DFT results

According to r²SCAN ΔSCF on r²SCAN+rVV10 geometries, a C atom (in C8H20HfN2; bonded to 2 H, N and C; C-N 1.45 Å, C-C 1.53 Å) of the adsorbed product of the step O-Hf(NEt2)3* + H → O-Hf(NEt2)2* + HNEt2 (earlier: Hf(NEt2)4 binds at O-H and loses NEt2 as HNEt2) on (101) surface of α-cristobalite SiO₂ with a single-silanol density of 4.9 nm⁻² (surface concentration Γ = 0.61 nm⁻²) (remark: not checked against measurements; the product may have lower forms) has a core-level C 1s binding-energy shift (relative to C bonded to 2 H, N and C in gaseous Hf(NEt2)4, a mean over 8 such atoms) of 0.35 eV, an initial-state part of the C 1s shift (relative to C bonded to 2 H, N and C in gaseous Hf(NEt2)4, a mean over 8 such atoms) of 0.92 eV and a final-state (screening) part of the C 1s shift (relative to C bonded to 2 H, N and C in gaseous Hf(NEt2)4, a mean over 8 such atoms) of -0.57 eV.
At the r²SCAN ΔSCF on r²SCAN+rVV10 geometries level, a C atom (in a molecule with no bond to the surface; bonded to H and 2 C; one of 5 alike) of intact adsorbed SiPh(OMe)3 on hydroxylated α-Al₂O₃(0001) (15.3 bridging OH/nm²) (surface concentration Γ = 0.73 nm⁻²) (remark: not checked against measurements) shows a core-level C 1s binding-energy shift (relative to C bonded to H and 2 C in gaseous SiPh(OMe)3, a mean over 5 such atoms) of -0.42 eV, an initial-state part of the C 1s shift (relative to C bonded to H and 2 C in gaseous SiPh(OMe)3, a mean over 5 such atoms) of 0.39 eV and a final-state (screening) part of the C 1s shift (relative to C bonded to H and 2 C in gaseous SiPh(OMe)3, a mean over 5 such atoms) of -0.81 eV.